Calculated properties

WGeSi [I4mm]
functional: vdW-DF
remark: doubtful: it includes the strain energy of another functional's geometry
formation energy per atom: 0.21 eV per atom

Al₂SeS [P-3m1], atomically thin sheet, 1 layer
functional: HSE06@PBE
computed band gap Eg: 2.86 eV

InAlSc₃N₅ [Cm], neutral V_N center (site 3 of 5), 30-atom cell
functional: PBE
mean outward NN displacement Δr around the defect: 0.070 Å
displacement d_max of the most displaced host atom: 0.292 Å

SnPb₄Se₃Te₂(11-20) [R3m], 6.7 Å film
functional: PBE
mean NN distance: 2.837 Å
slab thickness between the outermost nuclei: 4.618 Å
smallest interatomic separation: 2.550 Å